Simulation summary

Sr$_{8}$Al$_{12}$SnO$_{24}$ [No. 221] | r2SCAN | theoretical density 2.99 g/cc | energy above the convex hull of competing phases -7 meV/atom | energy of cohesion 6.02 eV atom⁻¹
Ti$_{2}$FeIn$_{2}$ [No. 139] | r2SCAN | theoretical density 6.91 g/cc | energy above the convex hull of competing phases 149 meV/atom | energy of cohesion 3.86 eV atom⁻¹ | total DOS at the Fermi energy 0.57 per eV per atom
Sr$_{3}$Pb$_{2}$SnTe$_{6}$ [No. 12] | r2SCAN | theoretical density 5.97 g/cc | energy above the convex hull of competing phases 35 meV/atom | energy of cohesion 3.52 eV atom⁻¹
Mn2MoN3 [P63/mmc] | r2SCAN | theoretical density 7.03 g/cc | energy above the convex hull of competing phases 19 meV/atom | energy of cohesion 5.01 eV atom⁻¹ | total DOS at the Fermi energy 0.28 per eV per atom
HgCr$_{2}$O$_{7}$ [No. 4] | r2SCAN+U | theoretical density 3.96 g/cc | energy above the convex hull of competing phases 28 meV/atom
RbTa$_{9}$C$_{9}$ [No. 123] | r2SCAN | theoretical density 12.60 g/cc | energy above the convex hull of competing phases 101 meV/atom | energy of cohesion 7.97 eV atom⁻¹ | total DOS at the Fermi energy 0.28 per eV per atom
Ba₂TaSbP₂ [Pnma] | r2SCAN+rVV10 | theoretical density 5.61 g/cc | energy above the convex hull of competing phases 191 meV/atom | energy of cohesion 4.76 eV atom⁻¹
Ba6Ti3O10(O2)2 [C2/c] | r2SCAN+rVV10 | theoretical density 5.98 g/cc | energy above the convex hull of competing phases 21 meV/atom | energy of cohesion 6.04 eV atom⁻¹
Cs2Hf2O5 [C2/m] | r2SCAN+rVV10 | theoretical density 6.50 g/cc | energy above the convex hull of competing phases 60 meV/atom | energy of cohesion 6.31 eV atom⁻¹
ZnTi$_{28}$N$_{35}$ [No. 87] | r2SCAN | theoretical density 4.88 g/cc | energy of cohesion 6.39 eV atom⁻¹ | total DOS at the Fermi energy 0.266 per eV per atom
Sc2MgC [P63/mmc] | r2SCAN | theoretical density 2.70 g/cc | energy of cohesion 4.70 eV atom⁻¹ | total DOS at the Fermi energy 0.551 per eV per atom
Y$_{3}$PON$_{4}$ [No. 140] | r2SCAN | theoretical density 5.74 g/cc | energy above the convex hull of competing phases -15 meV/atom | energy of cohesion 6.24 eV atom⁻¹
Ba$_{2}$Sr$_{2}$Hf$_{3}$Nb$_{4}$O$_{15}$ [No. 127] | r2SCAN | theoretical density 7.45 g/cc | energy above the convex hull of competing phases 11 meV/atom | energy of cohesion 6.88 eV atom⁻¹ | total DOS at the Fermi energy 0.09 per eV per atom
Mg2Ni3P [R-3m] | r2SCAN | theoretical density 5.62 g/cc | energy above the convex hull of competing phases -42 meV/atom | energy of cohesion 3.94 eV atom⁻¹ | total DOS at the Fermi energy 0.52 per eV per atom
Hf2Zr4Pb2SnC4 [P-6m2] | r2SCAN | theoretical density 9.49 g/cc | energy above the convex hull of competing phases 24 meV/atom | energy of cohesion 6.58 eV atom⁻¹ | total DOS at the Fermi energy 0.25 per eV per atom
Ba3In2Te4 [P-3m1] | r2SCAN+rVV10 | theoretical density 5.42 g/cc | energy above the convex hull of competing phases 36 meV/atom | energy of cohesion 3.91 eV atom⁻¹